Computed values

We ran rev-vdW-DF2 on a bilayer of α-In2Se3 (fourfold side down) on α-In2Se3 (fourfold side up) in AcBbA AbBcA stacking (under a vertical pressure of 0.5 GPa, sites lettered from the bottom, anions in capitals) (remark: not checked against measurements; a layer's own planes slip at some shifts, so it may keep its form only by symmetry; sensitive to the choice of valence shells) and found that its energy (enthalpy) relative to AcBbA BcCaB stacking is 127.87 meV per unit cell and its interlayer separation measured between the facing planes of atoms is 3.709 angstrom.